Calculated properties

The zirconium–fluorine complex (Zr_Al–F_O) in alpha-Al₂O₃ (spin-1/2 center with charge +1 and roughly C1 symmetry) was studied in r²SCAN on HSE06 geometries, where its total spin population on the Al atoms equals 0.06 electrons, its total spin population on the F atoms equals 0.08 electrons, its total spin population on the O atoms equals 0.19 electrons and its total spin population on the Zr atoms equals 0.67 electrons.